Q: What does r²SCAN on HSE06 geometries give for a N-for-C substitution paired with a S-for-C substitution in 4H-SiC in P6_3mc, #186 (4H polytype, charge 0, spin 1/2, on the hexagonal site of C and the quasi-cubic site of C, about Cs symmetry, nucleus: Si with 3 C at 1.84 Å and 1 S at 2.33 Å, with the most spin) (remark: probably depends on the cell's size; the isotropic part lacks core polarization)?
A: The A_iso(²⁹Si) is -70.8 MHz and the anisotropic ²⁹Si hyperfine constant b (A∥ = a + 2b) is -27.4 MHz.